crystal	space group	system	functional	refractive index at 248 nm on HSE06's bands	birefringence at 248 nm on HSE06's bands
Zn4Al4Sb3AsTe4	Pm	wavelength: 248	HSE06	3.19	0.016